Computed values

With LDA, we obtain for Zr6C5O(010) in C2/m, #12 (4.9 Å film) an E_vac − E_F of 3.9 eV.

With PBEsol, we obtain for SrNiCu2(11-20) in R3m, #160 (4.1 Å film) an E_vac − E_F of 3.8 eV.

With PBEsol, we obtain for Co4Pd(10-11) in R-3m, #166 (8.8 Å film) an E_vac − E_F of 4.7 eV.

Calculations on Sc4Te4Se(110) in C2/m, #12 (15.1 Å film) with PBEsol yield an E_vac − E_F of 3.8 eV.

Calculations on Ti2CoGa(110) in P4/mmm, #123 (3.9 Å film) with v2-sregTM yield an E_vac − E_F of 4.1 eV.

With r2SCAN, we obtain for Ti2NbGe2(100) in P4/mbm, #127 (13.6 Å film) an E_vac − E_F of 4.1 eV.

Calculations on Hf4CuZn3(110) in P4/mmm, #123 (4.6 Å film) with HSE06 yield an E_vac − E_F of 4.0 eV.

Calculations on Mg3Y3CuZn2(10-10) in P-62m, #189 (12.8 Å film) with r2SCAN+SOC yield an E_vac − E_F of 3.1 eV.

Calculations on CrMnAl2(110) in P4mm, #99 (4.1 Å film) with HSEsol (remark: doubtful) yield an E_vac − E_F of 4.1 eV.

With HSEsol+SOC, we obtain for NbRu5Al4(110) in P4/mmm, #123 (6.4 Å film) an E_vac − E_F of 4.8 eV.

Calculations on Au3Ag6In2(001) in C2/m, #12 (10.1 Å film) with PBEsol yield an E_vac − E_F of 4.4 eV.

With rMS-RPBEl, we obtain for a bromine dopant on a selenium site in a sheet of Bi2S2Se (1 in 7) an E_vac − E_F of 4.6 eV.